First-principles data

- TlNiPuF6 in P-31c: r²SCAN+U distance to the convex hull 141 meV per atom, ρ 6.14 g/cm^3
- Sr$_{2}$Ag(PO$_{4}$)$_{2}$ in No. 12: r²SCAN shear modulus 25.3 GPa, Young's modulus of elasticity 67.6 GPa, negative ratio of transverse to axial strain 0.34, ρ 4.07 g/cm^3, bulk modulus B 68.3 GPa, universal anisotropy index A^U 3.0
- intermetallic Sc$_{2}$CoSn$_{2}$ in No. 72: r²SCAN Co quadrupolar coupling constant C$_{Q}$ (absolute value) 26.0 MHz, highest zero-field quadrupole resonance frequency of the Co nuclei 5.55 MHz, tin electric field gradient (V$_{zz}$) -12.5 ×10²¹ V/m², tin electric field gradient (EFG) asymmetry parameter 0.58
- BaMo$_{3}$Se$_{3}$ (barium molybdenum selenide) in No. 176: r²SCAN ⟨q$_{Bader}$⟩(Ba) 1.44 e, ⟨q$_{Bader}$⟩(Mo) 0.56 e, ⟨q$_{Bader}$⟩(Se) -1.04 e
- Zn$_{3}$Sb$_{2}$(NH$_{3}$)$_{12}$S$_{8}$·2NH$_{3}$ in No. 2: r²SCAN+rVV10 bulk modulus 15 GPa
- intermetallic VIr$_{3}$Al$_{2}$ in No. 123: r²SCAN ρλ figure of merit along the worst transport axis 18.6 ×10⁻¹⁶ Ω m²
- Sr2ZrIrO6 in I4/m: r²SCAN 400–700 nm absorption cross section per volume of a sphere in water in the small-particle limit 1.5 μm²/μm³, 700–1350 nm absorption cross section per volume of a sphere in water in the small-particle limit 1.2 μm²/μm³
- Zr$_{6}$NiAs$_{2}$ (zirconium nickel arsenide) in No. 189: r²SCAN interband part of Im ε(ω) at a photon energy of 0.5 eV 60, interband part of Im ε(ω) at a photon energy of 0.75 eV 35, interband part of Im ε(ω) at a photon energy of 1 eV 32, interband part of Im ε(ω) at a photon energy of 1.25 eV 33, interband part of Im ε(ω) at a photon energy of 1.5 eV 32, interband part of Im ε(ω) at a photon energy of 2 eV 20
- Y$_{2}$Ti$_{4}$Co$_{3}$N$_{3}$ (yttrium titanium cobalt nitride) in No. 15: r²SCAN yttrium electric field gradient (V$_{zz}$) 3.18 ×10²¹ V/m², yttrium electric field gradient (EFG) asymmetry parameter 0.46
- intermetallic NbPt$_{12}$Sn$_{3}$ in No. 123: r²SCAN average interband dielectric loss factor ε″ over the 800–2500 nm band 26
- Hf$_{2}$TiO$_{6}$ (hafnium titanium oxide) in No. 136: r²SCAN density-of-states mass of conduction electrons 12 m0, effective density of states at the conduction band edge at 300 K 1.1e+21 cm^-3, energy difference between the first and second conduction bands 0.00 eV, m$_{h}$* 2.1 m0, DOS effective mass m*$_{DOS}$ (holes) 2.1 m0, effective DOS N$_{v}$ (T = 300 K) 7.8e+19 cm^-3
- FeCm4OS6 in P63mc: r²SCAN magnitude of the Fe spin magnetic moment with spin-orbit coupling 3.37 Bohr magnetons, magnitude of the Cm spin magnetic moment with spin-orbit coupling 6.17 Bohr magnetons, net spin magnetic moment including spin–orbit interaction 2.84 μB per formula unit
- La$_{3}$GeTe$_{2}$ in No. 71: r²SCAN+rVV10 density of states at the Fermi level with spin-orbit coupling 0.36 per eV per atom
- intermetallic Y$_{2}$CoGa$_{8}$ in No. 123: r²SCAN ħω_p 5.04 eV, v$_{F}$,rms 7.16 ×10⁵ m/s, resistivity–mean free path product (ρλ) 14.8 ×10⁻¹⁶ Ω m², ħω_p,min 3.30 eV, largest principal plasma frequency 5.72 eV, ρ × λ (best axis) 11.8 ×10⁻¹⁶ Ω m²
- Zr$_{2}$TiNi$_{4}$As$_{4}$ (zirconium titanium nickel arsenide) in No. 6: r²SCAN bulk modulus 146 GPa
- CuIn$_{3}$Se$_{5}$ (copper indium selenide) in No. 1: r²SCAN+rVV10 11 component of the elastic stiffness tensor in Voigt notation 50.3 GPa, 12 component of the elastic stiffness tensor in Voigt notation 32.7 GPa, 13 component of the elastic stiffness tensor in Voigt notation 29.5 GPa, 22 component of the elastic stiffness tensor in Voigt notation 64.9 GPa, 23 component of the elastic stiffness tensor in Voigt notation 20.6 GPa, 33 component of the elastic stiffness tensor in Voigt notation 62.0 GPa